DFT results

B2GP-PLYP-D3(BJ)//ωB97X-D3(BJ) gives electron-attachment-induced CF3 loss from gas-phase C3F6 giving C2F3⁻ (parent molecule: hexafluoropropene) (remark: not checked against measurements) a reaction threshold energy from thermochemistry at 0 K of 2.30 eV.
r2SCAN+rVV10//rev-vdW-DF2 predicts that Co/Si-terminated CoSi(100) with adsorbed cyclo-CH(SiCl3)CHCHCHCH (remark: the same calculation in rev-vdW-DF2 missed its lab check on binding energies; the slab's lower magnetic state isn't used) has a ΔG of adsorption at 200 °C and a pressure of 10 Pa, harmonic adsorbate model of -0.32 eV, a ΔG of adsorption at 300 °C and a pressure of 10 Pa, harmonic adsorbate model of -0.02 eV and a ΔG of adsorption at 400 °C and a pressure of 10 Pa, harmonic adsorbate model of 0.27 eV.
LAK on r2SCAN geometries predicts that InAs (F-43m) with Zn on 1.56% of the In sites (2.8×10²⁰ cm⁻³) (periodic array of neutral dopants, at the undoped r2SCAN+rVV10 lattice, no spin-orbit coupling) (remark: not checked against measurements) has a free holes per dopant of 1.
transition-state theory on ωB97M-V//PBE0-D3(BJ) with Lindemann falloff predicts that the gas-phase reaction CH3C(CH2)NC(CH3)NCCH2 → CH3C(CH2)NCCH2 + CH2CNH (remark: this method missed its lab check on main-group rates) has a log10 of the rate constant in s⁻¹ at 300 °C in 100 Pa of N2 of -7.5.